{"compound": "Mo2GaC MAX phase", "space_group": "P63/mmc", "system": "neutral Mo-on-Ga antisite, 32-atom cell", "method": "DFT (PBEsol)", "N(E) within ~0.4 eV of EF [states/eV per atom]": 0.625}
{"compound": "trigonal CoNiPt", "space_group": "P3m1", "system": "Pd on the Ni site, 25% Pd substitution", "method": "r2SCAN meta-GGA", "N(E) within ~0.4 eV of EF [states/eV per atom]": 0.898, "spin polarization near EF [%]": -67.74, "net μ_spin per cell [μ_B]": 11.55, "maximum local spin moment [μ_B]": 2.089}
{"compound": "dhcp Al", "space_group": "P63/mmc", "system": "neutral single vacancy (site 2 of 2), simulation box of 36 atoms", "method": "LAK", "N(E) within ~0.4 eV of EF [states/eV per atom]": 0.370}
{"compound": "trigonal Co2NiSi6", "space_group": "P-3m1", "method": "DFT (PBE)", "N(E) within ~0.4 eV of EF [states/eV per atom]": 0.228}
{"compound": "rock-salt LuS", "space_group": "Fm-3m", "method": "DFT (PBEsol)", "N(E) within ~0.4 eV of EF [states/eV per atom]": 0.388}
{"compound": "PdSe2", "space_group": "Pa-3", "system": "neutral Pd vacancy, 24-atom cell", "method": "optB86b-vdW", "N(E) within ~0.4 eV of EF [states/eV per atom]": 0.576}
{"compound": "monoclinic B8N7P", "space_group": "Pm", "system": "Si on the B site (site 6 of 8), 6.25% Si substitution", "method": "revPBE", "N(E) within ~0.4 eV of EF [states/eV per atom]": 0.056}
{"compound": "tetragonal ordered W0.5Mo0.5Si2", "space_group": "P4/mmm", "system": "neutral Si-on-Mo antisite, simulation box of 24 atoms", "method": "DFT (PBE)", "N(E) within ~0.4 eV of EF [states/eV per atom]": 0.282}
{"compound": "beta′-CuZn", "method": "DFT (PBEsol)", "remark": "doubtful", "N(E) within ~0.4 eV of EF [states/eV per atom]": 0.243}
{"compound": "hexagonal Se4TaV", "space_group": "P-6m2", "system": "at a (0001) biaxial strain of -0.8%", "method": "DFT (PBEsol)", "N(E) within ~0.4 eV of EF [states/eV per atom]": 0.637, "spin polarization near EF [%]": -8.82, "maximum local spin moment [μ_B]": 0.575}
{"compound": "orthorhombic ordered Sn0.5Ge0.25Si0.25", "space_group": "Pmm2", "system": "Sb on the Ge site, 25% Sb substitution", "method": "DFT (PBEsol)", "N(E) within ~0.4 eV of EF [states/eV per atom]": 0.185}
{"compound": "HfZrCN", "space_group": "R3m", "system": "neutral Hf interstitial, 28-atom cell", "method": "DFT (PBE)", "N(E) within ~0.4 eV of EF [states/eV per atom]": 0.276}